At the DFT-r2SCAN level, a (10-13) slab of WRu₃ (P6₃/mmc) shows a surface energy of 2.93 J/m².
According to DFT-r2SCAN, a (100) slab of SrAlSiN₃ (P2₁) has a surface energy of 1.39 J/m².
According to DFT-r2SCAN, a (110) slab of RbCO₂N₄ (C2/c) (remark: may be polar) has a surface energy of 0.19 J/m².
At the DFT-r2SCAN level, a (010) slab of Ag₂GeTeS₂ (Cc) (remark: perhaps lowered by a distortion) shows a surface energy of 0.22 J/m².
According to r2SCAN+rVV10, a (10-13) slab of LaZnSn (P6₃/mmc) has a surface energy of 1.20 J/m².
At the DFT-r2SCAN level, a (110) slab of FeSi-type OsSi shows a surface energy of 2.41 J/m².
According to DFT-r2SCAN, the (105) surface of Ir2InB2 (I4/mmm) has a surface energy of 1.38 J/m².
At the DFT-r2SCAN level, a (10-11) slab of LaCo₂Ga₉ (P6/mmm) (NSP calculation) shows a surface energy of 0.92 J/m².